Computed values

1. (11-20) 4H-SiC with a nitrided SiO2 dielectric, Si atom (bonded to 1 H at 1.83 Å and 4 C at 1.89 to 1.94 Å; bonded to the added H; 3.8 Å into the 4H-SiC from the interface) at interstitial H (charge -1; 3.7 Å into the 4H-SiC from the interface) in a stack: HSE06 ΔSCF (remark: atoms' shifts narrowly missed their lab check; one small model of the interface; the frozen core made Si's shifts 12% too large in test molecules) Si 2p binding energy shift with respect to the average in the interior of defect-free 4H-SiC -0.56 eV